PBE gives Cd$_2$InAl$_3$O$_8$ (cadmium indium aluminum oxide) (Cm, No. 8) an effective mass of electrons of 0.28 m_e.